First-principles data

aluminum nitride (AlN) [P63mc, No. 186], interstitial Be at the threading edge (a-type) dislocation, Burgers vector 1/3⟨11-20⟩, line along [0001], glide plane (1-100), core structure: 4 ring, one defect per 10.0 Å of line by r²SCAN (remark: not checked against measurements) → (+2/+1) transition level above the bulk valence band maximum for the defect at the dislocation core 1.28 eV, (+1/0) transition level above the bulk valence band maximum for the defect at the dislocation core 1.61 eV, (0/-1) transition level above the bulk valence band maximum for the defect at the dislocation core 2.61 eV, bulk defect level (+2/+1) above E_v 3.00 eV, bulk defect level (+1/0) above E_v 3.88 eV